Simulation summary

According to HSE06 on r2SCAN geometries, a Zn atom (bonded to 4 O at 1.94 to 2.05 Å) in amorphous multicomponent oxide with In, Ga and Zn cations in a mole ratio of 1:1:2 (quenched sample no. 1, free of defects) (remark: such values missed their lab check; a learned potential made the glass) has a quadrupole coupling C_Q of ⁶⁷Zn of 18.3 MHz.
According to r2SCAN meta-GGA, cleavage along a (111) plane decorated with H interstitials in silicon (Si) (space group Fd-3m, #227) (H coverage 1.95 atoms nm⁻² or 1 per 4 primitive 1×1 cells, no net cell charge, cleavage through a 2.36 Å interlayer gap) (remark: may be of another magnetic state) has a largest atomic magnetic moment (at a rigid opening of 0.25 Å) of 0.10 μB, a largest atomic magnetic moment (at a rigid opening of 0.45 Å) of 0.17 μB, a largest atomic magnetic moment (at a rigid opening of 0.55 Å) of 0.19 μB, a largest atomic magnetic moment (at a rigid opening of 0.65 Å) of 0.20 μB, a largest atomic magnetic moment (at a rigid opening of 0.9 Å) of 0.21 μB and a largest atomic magnetic moment (at a rigid opening of 1.4 Å) of 0.22 μB.
According to RPBE//rev-vdW-DF2, O atom transfer from adsorbed CH3O to the Al-terminated Al3Ti(110) surface, leaving CH3* (remark: not checked against measurements) has a reaction energy (each species adsorbed separately) of -0.98 eV.
At the r2SCAN+rVV10 level, an O atom (bonded to H and P; donating an H bond to O; O-P 1.55 Å) of intact adsorbed BuPO3H2 on hydroxylated monoclinic HfO2(-111), with 2.3 terminal OH and 2.3 bridging OH per nm² (coverage 0.76 per nm²) (remark: at best metastable, as a reacted form is lower) shows a bond length O-H of 1.06 Å, a hydrogen-bond length from H to its acceptor (donated to O) of 1.42 Å and a height above the adsorbate-free surface's top heavy atom of 1.8 Å.
At the r2SCAN meta-GGA level, S at the Σ7 (111) twist grain boundary in fcc Cu (0.86 solutes per nm² of boundary) (remark: this method missed its lab check) shows a segregation energy from its most stable site in bulk Cu (negative if bound) (most stable site) of -0.53 eV.
At the harmonic transition-state theory on RPBE//rev-vdW-DF2 level, decomposition of adsorbed CHCO to adsorbed CH and adsorbed CO on the Ir(211) surface shows a log10 of the forward rate constant in s⁻¹ (200 °C) of 13.0, a log10 of the forward rate constant in s⁻¹ (300 °C) of 13.1, a log10 of the forward rate constant in s⁻¹ (400 °C) of 13.1 and a log10 of the backward rate constant in s⁻¹ (300 °C, per site at unit coverages) of -2.2.
According to HSE06 hybrid DFT, a fluorine–fluorine defect pair (F_i–F_i) in quartz (silicon dioxide) (space group P3221, #154) (charge -1, spin 1/2, about C1 symmetry, nucleus: Si with 4 O at 1.60 to 1.63 Å, 3.44 Å from the atom with the most spin) (remark: this charge is never the stable one; HSE06, which gave the structure, may spread the hole too far; the isotropic part lacks core polarization) has a principal ²⁹Si hyperfine value (smallest in size) of 12.3 MHz, a principal ²⁹Si hyperfine value (middle in size) of 14.5 MHz and a principal ²⁹Si hyperfine value (largest in size) of 15.5 MHz.
According to HSE06 ΔSCF on r2SCAN+rVV10 geometries, a Mo atom (in ClMoO2; bonded to 2 O and Cl, and to Si of the surface) of the adsorbed product of the step Si-H* + MoO2Cl2 → Si-MoO2Cl* + HCl on 4H-SiC(0001), with one H on each top Si atom (coverage 1.02 per nm²) (remark: its lab check passed, but had no case like this; its calibration, in a metal, may not carry over; the product may have lower forms; less sure, as electrons probably drifted into a level that the hole pulls down; less sure for a transition metal in a compound) has a core-level Mo 3d5/2 binding energy (from the vacuum level of the adsorbate-free surface, calibrated to one measured line) of 237.14 eV.
At the HSE06 on r2SCAN geometries level, a Ga atom (bonded to 5 O; 3.37 Å from the defect) at an O vacancy (charge +2; the missing O was bonded to 2 In and 1 Zn; nearest metals Zn at 2.1 Å, In at 2.2 Å, In at 2.4 Å, Ga at 3.1 Å and Ga at 3.4 Å) in InGaZnO4 in the amorphous phase (remark: such values missed their lab check; a learned potential made the glass; the sign means little, as η is near 1) shows a quadrupole coupling C_Q of ⁷¹Ga of -10.7 MHz.
At the rev-vdW-DF2 level, hexafluorobutadiene adsorbed on TiN(111), with a full layer of O in the places of the next N, and H on one O in three (molecular adsorption, coverage 1.08 nm⁻²) (remark: not checked against measurements; an idealized termination; at best metastable, as a reacted form is lower in r2SCAN+rVV10) shows an adsorption energy (negative if bound) of -0.54 eV.
At the transition-state theory on ωB97M-V//r2SCAN+rVV10 with a CCSD(T) cluster correction level, the reaction SiH2Cl* → SiH* + HCl(g) (elimination from an adsorbed fragment; the group's Cl leaves with one of its own H atoms) at the two atoms of one dimer (Ge-SiH2Cl and Ge-H) on H/Ge(001)-(2×1), H-covered everywhere but the reaction site (2.56 nm² slab cell) (remark: not checked against measurements) shows a log10 of the rate constant of crossing the barrier in s⁻¹ (from the start of the path, 300 °C) of -13.8, a log10 of the rate constant of crossing the barrier in s⁻¹ (from the start of the path, 400 °C) of -9.7 and a log10 of the rate constant of crossing the barrier in s⁻¹ (from the start of the path, 500 °C) of -6.7.
According to RPBE ΔSCF on r2SCAN+rVV10 geometries, a C atom (in C4H12N2Si; bonded to 3 H and N; C-N 1.46 Å; one of 2 alike) of reacted SiH2(NMe2)2 (split into C4H12N2Si (on O and Ru) and 2 × H (on Ru)) on Ru(0001), with a quarter layer of O in hcp hollows (2×2) (coverage 0.99 per nm²) (remark: not checked against measurements; other products may be lower; the hole is probably overscreened in this small cell) has a core-level C 1s binding-energy shift (relative to C bonded to 3 H and N in gaseous SiH2(NMe2)2, after adding the adsorbate-free surface's work function) of -0.69 eV.
According to DFT (PBEsol), pseudomorphic V on Zn(0001) (remark: the same calculation in r2SCAN+rVV10 missed its lab check on wetting; the program warned about an electronic state) has a binding energy per atom of the first monolayer against free atoms (positive if bound) of 4.83 eV.
At the HSE06 ΔSCF on r2SCAN+rVV10 geometries level, a C atom (in C2H6N; bonded to 3 H and N) of the adsorbed product of the step SiMe3(NMe2) → SiMe3* + NMe2* on clean hexagonal La2O3(0001) (coverage 0.83 × 10¹⁴ cm⁻²) (remark: its lab check passed, but had no case like this; the product may have lower forms; a little less sure, as it converged slowly) shows a core-level C 1s binding energy (from the vacuum level of the adsorbate-free surface, calibrated to one measured line) of 289.73 eV.
According to RPBE on r2SCAN+rVV10 geometries, Rh/GaSe monolayer with one upper-face Se monovacancy (one Rh atom, no substrate) (remark: not checked against measurements; leaving the opening costs more) has a barrier to pass through the sheet from its deepest site of 3.44 eV.
At the scalar-relativistic PBE0 level, the isolated neutral Al–Ni diatomic system (lowest state identified, atoms colliding head-on, vs. initial relative kinetic energy) (remark: not checked against measurements) shows a distance of closest approach (at 1000 eV) of 0.4466 Å and a distance of closest approach (at 3000 eV) of 0.2958 Å.
At the r2SCAN+rVV10 level, W5 cluster on defective freestanding 1L-MoS2, with 1 of every 16 top-face S atoms missing (lowest-energy flat-lying configuration) (remark: the flat form isn't level) shows a shortest W-W distance within the cluster of 2.27 Å, a shortest distance to a surface S atom of 2.27 Å, a net Bader charge on the cluster of 1.78 e, a net Hirshfeld spin moment on the cluster of 0.2 μB and an adhesion energy against the free cluster frozen in this shape (positive if bound) of 8.87 eV.
According to rev-vdW-DF2, adsorbed Nb(CH3NCH2) on Si-terminated NbSi2(10-12) (remark: this method missed its lab check) has a formation energy (against Nb(s), CH4(g), NH3(g) and H2(g)) of 1.28 eV.
At the r2SCAN meta-GGA level, boron replacing hafnium (BHf) in hafnon (hafnium orthosilicate) shows a unpaired electrons (charge +3) of 0.0, a unpaired electrons (charge +2) of 1, a unpaired electrons (charge 0) of 1, a unpaired electrons (charge -1) of 0.0 and a local moment on the B atom (charge +2, in its PAW sphere) of 0.00 μB.
According to rev-vdW-DF2, SiBr2I2 surface species on an MoSi2(112) slab (tetragonal, Si-terminated) (remark: an adsorbate has partly split) has a zero-point energy change on adsorption of -0.02 eV, a net Bader charge on the adsorbate of -0.84 e, a work function change on adsorption (one adsorbate per 1.24 nm²) of 0.37 eV and a highest harmonic wavenumber of the adsorbate of 347 cm-1.
According to ωB97X-D3(BJ), gaseous InF2(OH)⁺ (doublet, cation of: difluoro(hydroxo)indium) has a zero-point energy of 0.395 eV, a lowest harmonic wavenumber of 72 cm-1 and a highest harmonic wavenumber of 3637 cm-1.
According to binary-encounter-Bethe (BEB) theory on Hartree-Fock orbitals with an ωB97M-V threshold, gaseous LuF (name: lutetium monofluoride) (remark: not checked against measurements; Hartree-Fock's electronic state may differ from DFT's) has a total electron-impact ionization cross section at 50 eV of 5.44 Å², a total electron-impact ionization cross section at 70 eV of 5.61 Å², a total electron-impact ionization cross section at 100 eV of 5.48 Å², a total electron-impact ionization cross section at 200 eV of 4.63 Å², a total electron-impact ionization cross section at 500 eV of 3.12 Å² and a total electron-impact ionization cross section at 1000 eV of 2.10 Å².
According to r2SCAN+rVV10//rev-vdW-DF2, CH3CH2CH2* → CH3CH2CH* + H* on Mo(321) (remark: not checked against measurements) has a reaction energy (each species adsorbed separately) of -0.17 eV.
According to HSE06 on r2SCAN geometries, calcium-doped R3m InGaZnO4 with a dopant concentration of 1.4×10²¹ cm⁻³ (11.1% of the zinc sites) (crystalline, Ga and Zn in distinct layers, ordered neutral dopants, lattice constants fixed at pristine r2SCAN values, SOC neglected) (remark: not checked against measurements) has a dopant scattering potential for electrons (rms matrix element times cell volume, between states 0.73 Å⁻¹ apart and 1.51 eV from the band edge) of 22 eV Å³.